Calculations on YAg₅Al₂ (No. 139) with DFT-PBEsol yield a density of states N(E) averaged over approximately E_F ± 0.2 eV of 0.323 states/eV per atom.

With optB88-vdW, we obtain for Sn₄SiGe₃ (No. 160) (+1.5% uniaxial strain along [0001]) a density of states N(E) averaged over approximately E_F ± 0.2 eV of 0.116 states/eV per atom.

With mBEEF, we obtain for Nb5Se2 (I4/mmm) (remark: doubtful) a density of states N(E) averaged over approximately E_F ± 0.2 eV of 0.752 states/eV per atom.

Calculations on U₂NiZnSn₂ (No. 187) with SOGGA11 yield a density of states N(E) averaged over approximately E_F ± 0.2 eV of 1.731 states/eV per atom and a max. atomic spin moment m_s of 0.000 Bohr magnetons.

Calculations on Co4AgPd (P4/mmm) with DFT (LDA) yield a density of states N(E) averaged over approximately E_F ± 0.2 eV of 0.995 states/eV per atom, an electron spin polarization in an energy window around E_F of -63.81 % and a max. atomic spin moment m_s of 1.722 Bohr magnetons.

With TM, we obtain for Zr₃NbCN₃ (No. 38) a density of states N(E) averaged over approximately E_F ± 0.2 eV of 0.323 states/eV per atom.

Calculations on Ru₂CoNiAl₄ (No. 99) with DFT (LDA) yield a density of states N(E) averaged over approximately E_F ± 0.2 eV of 0.581 states/eV per atom.

Calculations on Co₂Cu (No. 164) with DFT-r2SCAN yield a density of states N(E) averaged over approximately E_F ± 0.2 eV of 0.524 states/eV per atom, a mean Fermi speed of 5.073 10⁵ m/s, an electron spin polarization in an energy window around E_F of -48.84 % and a max. atomic spin moment m_s of 1.870 Bohr magnetons.